formula & symmetry & theory & total DOS at the Fermi energy calculated with SOC [per eV per atom] \\
\hline
tetragonal Sr2NiAu3Sn4 & P-4m2, tetragonal & r²SCAN & 0.49 \\